compound; theory; remark; result
one molecule of NH₃ on freestanding holey graphene with one carbon hexagon removed and the 6 C atoms bordering the hole exchanged for N; transition-state theory on HSE06-D3(BJ) on r2SCAN+rVV10 geometries; "not checked against measurements; rough, by a factor of ten or more; no tunnelling"; "log10 of the rate of crossing the barrier through the sheet in s⁻¹ (per opening, from the gas at 1 bar, 25 °C) 0.2; log10 of the rate of crossing the barrier through the sheet in s⁻¹ (per opening, from the gas at 1 bar, 400 °C) 2.8"
HF/porous h-BN (one molecule, free-standing monolayer, one six-atom ring removed, one H on each of the 6 pore-edge atoms); transition-state theory on r2SCAN+rVV10; "not checked against measurements; rough, by a factor of ten or more; no tunnelling"; "log10 of the rate of crossing the barrier through the sheet in s⁻¹ (per opening, from the gas at 1 bar, 25 °C) -3.2; log10 of the prefactor for crossing the barrier through the sheet in s⁻¹ (per opening, from the gas at 1 bar, 25 °C) 4.6; log10 of the rate of crossing the barrier through the sheet in s⁻¹ (per opening, from the gas at 1 bar, 400 °C) 1.5; log10 of the prefactor for crossing the barrier through the sheet in s⁻¹ (per opening, from the gas at 1 bar, 400 °C) 4.9"